Compound & Case & Functional & Remark & Result \\
\hline
amorphous silicon nitride with 20 at.% incorporated H (SiN:H, simulated as Si₄₄N₆₂H₂₆) & one Ne atom, at one cell's bottleneck, in a ring of 6 Si and 6 N atoms, centred 1.18 Å from the nearest atom of the undisturbed glass, closest contact Ne to H 1.85 Å & r²SCAN+rVV10 & the glass is a bond-switching model & jump distance 5.1 angstrom; maximum displacement of any glass atom between the initial and final states of the hop 0.4 angstrom; ΔE‡ for that one hop from the shallower to the deeper site (coarser settings) 1.22 eV; single-jump E_a from the more stable side (coarser settings) 1.91 eV \\
SiCl₂OC(CH₃)(CHC(CH₃)(O))* → acac* + SiCl₂* on Co/Si-terminated CoSi(100) & acac: acetylacetonate & optB88-vdW//rev-vdW-DF2 & not checked against measurements & energy of reaction with all species adsorbed separately 0.80 eV \\
an isolated pair of neutral Ar and Ni atoms & lowest electronic state found, classical scattering by the repulsive part of the potential, by centre-of-mass energy & scalar-relativistic CCSD(T) & not checked against measurements; less sure, as one determinant describes the pair poorly & cross section for momentum transfer at an energy of 100 eV 3.01 Å²; cross section for momentum transfer at an energy of 300 eV 1.80 Å²; cross section for momentum transfer at an energy of 1000 eV 0.970 Å²; cross section for momentum transfer at an energy of 3000 eV 0.465 Å² \\
nitrogen-containing SiO₂ on the ±(0001) surfaces of 4H-SiC & O atom (bonded to 3 Si at 1.82 to 1.86 Å; 4.2 Å from the defect's centre; 1.0 Å into the amorphous SiO2 from the interface at the Si face (0001) of 4H-SiC) at an O vacancy (charge +2; 3.0 Å into the amorphous SiO2 from the interface at the Si face (0001) of 4H-SiC) in a stack & r²SCAN ΔSCF on HSE06 geometries & atoms' shifts narrowly missed their lab check; one small model of the interface; not converged with the cell's size & O 1s BE shift vs. the same atom without the defect 2.63 eV \\